| compound | theory | atomic oxygen coverage Θ [ML] |
|---|---|---|
| oxygen adsorbed on W(110) after dosing 2 L O2 at 600 K | kinetic Monte Carlo on the mean of r²SCAN and BEEF-vdW | 0.15 |
| oxygen adsorbed on Ru(0001) after dosing 10 L O2 at 450 K | kinetic Monte Carlo on PET-MAD (a learned potential) | 0.70 |